Lu-Ti-Al-Ga compound LuTi2AlGa3 (Fmm2) / PET-OMAD-S (machine-learned potential) / bulk modulus 93 GPa
barium metaantimonate (BaSb2O6) (C2/m) / r2SCAN+D3(BJ) / highest zone-centre vibration of the computed cell 784.3 cm⁻¹